Simulation summary

compound & space group & method & atomic volume [Å³/atom] \\
\hline
Ru$_2$PdGa$_3$ & P4/mmm & r2SCAN & 14 \\